Calculated properties

HSE06 hybrid DFT gives Zn on Al's site near the interface of amorphous Al2O3 on amorphous InGaZn4O7 (5.2 Å into the amorphous Al2O3 from interface 1, at a site bonded to 4 O) (remark: one site in one model) a spin-only total magnetic moment of the supercell, charge state 0 of 1 μ_B, a distance from the Zn atom to its nearest bonded neighbor, O, in the 0 charge state of 1.877 Å, an intrinsic atomic orbital charge, Zn atom, q = 0 of 1.56 e and a maximum Hirshfeld spin moment on a single atom (O), charge state 0 of 0.49 μ_B. optB88-vdW//rev-vdW-DF2 gives the reaction SiH3OC(CH3)(CHC(CH3)(O))* → acac* + SiH3* on Sc/Si-terminated ScSi(010) (axes c < a < b) (acac: acetylacetonate) (remark: the same calculation in rev-vdW-DF2 missed its lab check; the program warned about an electronic state; a lower, chelated state may have been missed; it probably has a faster way to split) an activation energy from the adsorbed reactant of 0.20 eV. r²SCAN ΔSCF on r²SCAN+rVV10 geometries predicts that a Mo atom (in ClMoO2; bonded to 2 O and Cl, and to O and F of the surface) of reacted MoO2Cl2 (split into ClMoO2 (on F, O and Zn) and Cl (on Zn)) on fluorinated wurtzite ZnO(10-10), with 11.9 F per nm² (adsorption density 0.75 nm⁻²) (remark: not checked against measurements; the surface is metastable, as it has a lower form; other products may be lower; less sure, as electrons probably drifted into a level that the hole pulls down; functionals disagree widely; less sure for a transition metal in a compound) has a ΔBE(Mo 3d5/2) vs. Mo bonded to 2 O and 2 Cl in MoO₂Cl₂(g) of -0.36 eV and a relaxation part of the Mo 3d5/2 XPS chemical shift relative to molybdenum bonded to 2 oxygen and 2 chlorine atoms in gas-phase MoO₂Cl₂ of -1.63 eV. scalar-relativistic LDA gives an isolated pair of neutral Ca and Zn atoms (lowest electronic state found, relative to the separate atoms) (remark: not checked against measurements) an interatomic potential energy U(r) at r = 1.1 Å of 55.98 eV, an interatomic potential energy U(r) at r = 1.2 Å of 37.13 eV, an interatomic potential energy U(r) at r = 1.3 Å of 25.01 eV, an interatomic potential energy U(r) at r = 1.4 Å of 17.24 eV, an interatomic potential energy U(r) at r = 1.5 Å of 12.21 eV and an interatomic potential energy U(r) at r = 1.6 Å of 8.885 eV. B2GP-PLYP-D3(BJ)//ωB97X-D3(BJ) predicts that the electron-induced loss of a singly charged fluorine cation from gas-phase GeOF₂ leaving neutral GeOF and 2 free electrons (remark: not checked against measurements) has a thermodynamic threshold (T = 0 K) of 22.12 eV. transition-state theory on HSE06-D3(BJ)//r²SCAN+rVV10 gives tricarbonyl(trimethylenemethane)ruthenium adsorbed on a full inhibitor layer of bis(dimethylamino)dimethylsilane (bound by SiMe2(NMe2)2 + H* → SiC4H12N* + C2H7N; 1.8 per nm²) on a-Al₂O₃ with an OH site density of 7.2 sites/nm² (surface cell area 1.11 nm², p = 10 Pa) (remark: not checked against measurements; one patch of a glass that a learned potential made; the slab has a lower form; with estimated vibrations) a base-10 logarithm of the equilibrium fractional coverage of the intact adsorbate at 250 °C, without reactions of -9.0. RPBE predicts that interstitial C at the (110) twin boundary in MnP-type NiSi (1.47 solute atoms per nm²) (remark: not checked against measurements) has a most-stable-site segregation energy, bulk NiSi same-site reference, negative when bound of -0.67 eV. r2SCAN meta-GGA gives off-center Cl on Zr's site in ZrSi2 (Cmcm) (remark: not checked against measurements) a relative formation energy of Cl (most stable site = 0) under extreme Zr-rich conditions, at which a native defect forms at no energy cost of 4.74 eV, a relative formation energy of Cl (most stable site = 0) under extreme Si-rich conditions, at which a native defect forms at no energy cost of 0.04 eV and a formation energy relative to the most stable Cl site, at the midpoint of the chemical potential range of 2.39 eV. HSE06 hybrid DFT gives a near-interface Al dangling bond back-bonded to three N for Si₃N₄ on polar Al₀.₂₅Ga₀.₇₅N faces (0.7 Å into the Al0.25Ga0.75N from interface 1, the metal face, (0001), of Al0.25Ga0.75N against Si3N4, total charge 0, reaction: among the atoms of Al-H + HF, a step that breaks Al-H and N-H and forms H-H) (remark: one path at one site in one model; a more direct path may be much lower; not checked against measurements) an Ea (forward) of 0.37 eV and a reverse barrier of 0.54 eV. HSE06 on r²SCAN+rVV10 geometries predicts that non-polar orthorhombic (Pbcn) HfO2 with La on 6.25% of the cation sites and Nb on 6.25% of the cation sites (stress-free, one quasi-random Hf28La2Nb2O64 cell) (remark: not checked against measurements) has a total energy difference with respect to the polar Pca2_1 polymorph of -9.1 meV per formula unit. DD-r²SCAN gives S on O's site in monoclinic HfO2 (P21/c) (on the O site with 3 Hf neighbours at a mean 2.08 Å, net spin 1 μB at charge +1 and 0 μB at charge 0) (remark: it has rearranged away from the named sites; one charge is never the lowest (negative U); the host also self-traps holes; such barriers missed their lab check, and real ones can be far lower) a classical h⁺ capture barrier (CCD curve crossing, q_initial = 0) of 0.36 eV and a Marcus barrier for valence-band hole capture by the 0 charge state of 0.09 eV. HSE06 on r²SCAN geometries gives an O atom (bonded to 3 In and 1 Zn; 2.47 Å from the defect) at an O vacancy (charge +2; the missing O was bonded to 3 In and 1 Ga; nearest metals In at 2.2 Å, In at 2.3 Å, Ga at 2.3 Å, In at 2.7 Å and In at 3.4 Å) in a-InGaZnO₄ obtained at a quenching rate of 270 K ps⁻¹ (remark: such values missed their lab check; a learned potential made the glass; the structure isn't a minimum in HSE06) a nuclear quadrupole coupling constant C_Q of ¹⁷O of 3.14 MHz.